crystal & space group & system & method & remark & result \\
\hline
Ni4CuSn & C2/m & (110) surface, 13.0 Å film & MACE-MPA-0 (machine-learned potential) & - & γ$_{surf}$ 1.93 J/m^2 \\
LaPdAuSn2 & P4/nmm & (100) surface, 4.6 Å film & r2SCAN & - & density of states N(E) averaged over approximately E$_{F}$ ± 0.2 eV 0.699 states/eV per atom \\
Pt$_{5}$GaP & P4/mmm & lead substituting for gallium (PbGa), 1 in 4 & MGGAC & - & density of states N(E) averaged over approximately E$_{F}$ ± 0.4 eV 0.219 states/eV per atom \\
Ca$_{2}$RhAl$_{3}$ & P6$_{3}$/mmc & (10$\bar{1}$0)-oriented surface, 9.6 Å film & r2SCAN & - & density of states N(E) averaged over approximately E$_{F}$ ± 0.2 eV 0.538 states/eV per atom \\
YNbAsO & P4/nmm & neutral Nb vacancy, 32-atom cell & AM05 & - & density of states N(E) averaged over approximately E$_{F}$ ± 0.4 eV 0.335 states/eV per atom \\
tetragonal Mg$_{2}$TiO$_{4}$ & - & zirconium substituting for titanium (ZrTi), 1 in 4 & AM05 & - & calculated largest energy gap near the Fermi level 3.533 eV; calculated energy separation between the highest filled and lowest empty states 3.533 eV \\
Zn3Al2Sn3N8 & P-4 & Ge substituting for Al (site 2 of 2), 1 in 4 & PBEsol & - & substitution energy 2.39 eV \\
Ru$_{2}$CuZn$_{9}$ & P4/mmm & neutral zinc antisite on the copper site (ZnCu), 48-atom cell & r2SCAN+SOC & - & density of states N(E) averaged over approximately E$_{F}$ ± 0.4 eV 0.384 states/eV per atom \\
Fe3Al & P4/mmm & Ni substituting for Fe (next to 2 Al and 12 Fe), 1 in 24 & PBEsol & - & density of states N(E) averaged over approximately E$_{F}$ ± 0.4 eV 1.036 states/eV per atom; spin polarization near the Fermi level -24.43 %; M$_{tot}$ per cell 47.98 μ_B; maximum local spin moment 2.445 μ_B \\
InSbSnS & R3m & - & optB86b-vdW & doubtful: it includes the strain energy of another functional's geometry & formation energy per atom -0.25 eV per atom \\
YZr2Ni9 & R-3m & - & HISS & - & density of states N(E) averaged over approximately E$_{F}$ ± 0.4 eV 0.510 states/eV per atom \\
NaTaN$_{2}$ & I$\bar{4}$2d & (110)-oriented surface, 7.5 Å film & r2SCAN+D3(BJ)-ATM & - & calculated energy gap 1.29 eV \\
Ti$_{4}$SiC$_{2}$S & P$\bar{6}$m2 & (11$\bar{2}$0)-oriented surface, 4.6 Å film & r2SCAN+D3(BJ)-ATM & - & γ$_{surf}$ 2.62 J/m^2 \\
Rb3Na6Sb2AsO12 & I222 & - & r2SCAN & - & E$_{mix}$ (ref. RbNa$_{2}$SbO$_{4}$ and RbNa$_{2}$AsO$_{4}$, both I$\bar{4}$2m) 3.263 meV/atom \\
Ta$_{3}$Si & I$\bar{4}$ & (100)-oriented surface, 10.2 Å film & PBEsol & - & γ$_{surf}$ 2.99 J/m^2 \\
RbNa$_{2}$Bi & Fm$\bar{3}$m & (110)-oriented surface, 16.9 Å film & HSE06 & - & calculated smallest direct gap 0.320 eV \\